Q: What does MACE-MPA-0+D3(BJ) (machine-learned potential) give for ordered BiTe₀.₅Se₀.₅ (P3m1)?
A: The lowest ω_opt(Γ) (< 0 if imaginary) is 20.64 cm^-1.

Q: What does PBE+D3(BJ) give for IrCuAs₂I₂ (P2₁/c) (at a pressure of 4 GPa)?
A: The a is 6.230 Å, the b is 6.244 Å, the c lattice constant is 6.292 Å, the density ρ is 8.947 g/cm^3, the mean nearest-neighbor separation is 2.531 Å and the shortest Ir–neighbor distance in the first coordination shell is 2.549 Å.